SnGeSi6 in P3m1, 1 + 1 superlattice | PBEsol | density of states within about 0.4 eV of the Fermi energy: 0.122 states/eV per atom
YNbN2Se in P-6m2 | PBEsol (remark: doubtful) | density of states within about 0.4 eV of the Fermi energy: 0.112 states/eV per atom
HfTiZr2N4 in P-6m2, 1 + 1 superlattice | PBE | density of states within about 0.4 eV of the Fermi energy: 0.305 states/eV per atom
Eu2SeTe in P4/mmm | LDA (VWN) | density of states within about 0.4 eV of the Fermi energy: 0.875 states/eV per atom | near-E_F spin polarization: 80.04 % | highest spin moment of any atom: 6.780 μ_B
CoPtNi in Imm2 | LDA (remark: doubtful: the average over energy may be far from the value at the Fermi level itself, and can even change the other way) | density of states within about 0.4 eV of the Fermi energy: 1.145 states/eV per atom
PdNiTe2Se2 in P2/m, 1 + 1 superlattice | PBE | density of states within about 0.4 eV of the Fermi energy: 0.476 states/eV per atom | Hill-averaged shear modulus G_H: 19.60 GPa | E_VRH: 51.82 GPa | highest phonon frequency at q = 0 for the cell used in the calculation: 246.6 1/cm
Li2HfTa in Pmm2 | PBEsol | density of states within about 0.4 eV of the Fermi energy: 0.660 states/eV per atom
Ge4S4Se3Te in P3m1 | LDA | density of states within about 0.4 eV of the Fermi energy: 0.286 states/eV per atom
Sc2TaNbAuAg in Cm, 2 + 2 superlattice | PBE | density of states within about 0.4 eV of the Fermi energy: 0.747 states/eV per atom
Ta4NbVN6 in P-6, 1 + 1 superlattice | r2SCAN | density of states within about 0.4 eV of the Fermi energy: 0.145 states/eV per atom
NbW2 in Fmmm | PBE | density of states within about 0.4 eV of the Fermi energy: 0.475 states/eV per atom
Nb2HfCN2 in I4/mmm | PBE | density of states within about 0.4 eV of the Fermi energy: 0.426 states/eV per atom
Fe2CoNi2 in Cm | PBE | density of states within about 0.4 eV of the Fermi energy: 1.043 states/eV per atom | near-E_F spin polarization: -57.49 % | highest spin moment of any atom: 2.643 μ_B
MnCoPtNi in P4mm | r²SCAN+rVV10 | density of states within about 0.4 eV of the Fermi energy: 0.710 states/eV per atom | near-E_F spin polarization: -56.21 % | highest spin moment of any atom: 3.765 μ_B
TaNbW2S4Se4 in Pm, 1 + 1 superlattice | PBE+D3(BJ) | density of states within about 0.4 eV of the Fermi energy: 0.438 states/eV per atom
TaAlAg2 in Pccm, 2 + 2 superlattice | PBEsol | density of states within about 0.4 eV of the Fermi energy: 0.507 states/eV per atom